Simulation summary

Compound	Space group	Case	Functional	Result
TlAlSe2	I4/mcm	electrons	HSE06 + spin-orbit coupling	highest power factor over relaxation time (300 K) 2.6 ×10¹⁰ W/(m K² s); highest power factor over relaxation time (600 K) 9.7 ×10¹⁰ W/(m K² s); highest power factor over relaxation time (900 K) 20 ×10¹⁰ W/(m K² s)
SrTm2O4	Pnma	-	r2SCAN	vibrational free energy (50 K) 53 meV/atom; vibrational free energy (100 K) 51 meV/atom; vibrational free energy (200 K) 39 meV/atom; vibrational free energy (298 K) 19 meV/atom; vibrational free energy (600 K) -82 meV/atom; vibrational free energy (1000 K) -273 meV/atom